First-principles data

Compound & Symmetry & Theory & Lowest optical phonon at Γ (negative if imaginary) by r2SCAN+U [cm⁻¹] & Highest phonon at Γ without the LO shift by r2SCAN+U [cm⁻¹] & Lowest phonon among the waves that double the cell (negative if imaginary) by r2SCAN+U [cm⁻¹] & Most imaginary phonon (negative, or 0 if there is none) by r2SCAN+U [cm⁻¹] & Top of the phonon spectrum by r2SCAN+U [cm⁻¹] & Mean phonon frequency by r2SCAN+U [cm⁻¹] \\
\hline
NbVO4 & P21/c & harmonic phonons (r2SCAN+U, with PBEsol+U's Born charges) & 93 & 811 & 54 & 0 & 811 & 375 \\